Computed values

| Crystal | Symmetry | Functional | Remark | Computed least direct gap slope with log volume [eV] | Hydrostatic bulk modulus [GPa] |
|---|---|---|---|---|---|
| Dy2Te4SO14 | P-1 | DFT-r2SCAN | 4f levels left out | 0.71 | 51.3 |